DFT results

GFN1-xTB (tight binding) predicts that InGa2AlAs4 [P-4m2] has an average volume per atom of 23.9 Å³/atom. PBE+D3 gives zinc-blende GaP [F-43m] (at 0.5 GPa) (remark: doubtful) a harmonic average of the effective mass of holes over crystal directions of 0.209 m₀. As measured, GaP (sphalerite, F-43m) at ambient pressure has a hole mass of 0.67 m_e.